We ran PBEsol on beryllium-doped HfO2, monoclinic P21/c polymorph, 9.38% cation-site substitution, 4.69% of O sites vacant as compensation (stress-free, one quasi-random Hf29Be3O61 cell) and found that its tr(ε^S)/3 (static, relative) is 16.7, its minimum principal value of the static relative permittivity tensor at fixed strain is 14.7, its intermediate principal static dielectric constant at constant strain is 17.3 and its maximum principal static dielectric constant, strain-clamped is 18.2.